Formula, Case, Method, Remark, Result
"methylated amorphous SiO2 (a model of SiOCH), with 2.8 Si-CH3 and 1.4 OH per nm², carrying the product of O-H* + Ru(EtCp)2 → O-Ru(EtCp)* + EtCpH", "reaction Ru(EtCp)* + H2 → RuH* + EtCpH, 1.45 nm² cell, gas at 10 Pa", transition-state theory on ωB97M-V//r2SCAN+rVV10, not checked against measurements; one patch of a glass that a learned potential made; the precursor's own reaction is doubtful; the slab may have a lower form, kB T² d ln k_des/dT for the gaseous product at 250 °C 1.54 eV; log10(k_des/s⁻¹) of the gaseous product at 250 °C 4.2
"hydroxylated monoclinic ZrO2(-111), with 4.5 bridging OH per nm²", "reaction O-H* + Si(nPr)(OMe)3 → O-Si(nPr)(OMe)2* + MeOH (Si(nPr)(OMe)3 = trimethoxy(propyl)silane), 1.33 nm² cell, gas at 10 Pa", transition-state theory on HSE06-D3(BJ)//r2SCAN+rVV10, not checked against measurements, kB T² d ln k_des/dT for the gaseous product at 250 °C 0.81 eV; log10(k_des/s⁻¹) of the gaseous product at 250 °C 9.0
amorphous Al2O3 with 7.2 OH per nm², "reaction [C6H5S]* + MoO2Cl2 → Cl* + [C6H5S]MoO2Cl at a full inhibitor layer of benzenethiol (bound by PhSH + OH* → C6H5S* + H2O; 2.7 per nm²), less one molecule per cell,, 1.11 nm² cell, gas at 10 Pa", transition-state theory on optB88-vdW//r2SCAN+rVV10, not checked against measurements; one patch of a glass that a learned potential made; the slab has a lower form; with estimated vibrations, kB T² d ln k_des/dT for the gaseous product at 400 °C 0.84 eV; log10(k_des/s⁻¹) of the gaseous product at 400 °C 12.0
amorphous Si3N4 surface with 4.3 NH2 nm⁻² and 4.3 NH nm⁻², "reaction N-H* + WOCl4 → N-WOCl3* + HCl, 1.16 nm² supercell, gas pressure 10 Pa", transition-state theory on HSE06-D3(BJ)//r2SCAN+rVV10, not checked against measurements; its edge-sharing tetrahedra may be unusually reactive; one patch of a glass that a learned potential made; the slab has a lower form, kB T² d ln k_des/dT for the gaseous product at 250 °C 0.25 eV; log10(k_des/s⁻¹) of the gaseous product at 250 °C 12.2
amorphous HfO2 with 6.7 F per nm², "reaction F* + aniline → NHPh* + HF, 1.19 nm² cell, gas at 10 Pa", transition-state theory on ωB97M-V//r2SCAN+rVV10, not checked against measurements; one patch of a glass that a learned potential made; the slab has a lower form, kB T² d ln k_des/dT for the gaseous product at 250 °C 1.06 eV; log10(k_des/s⁻¹) of the gaseous product at 250 °C 5.8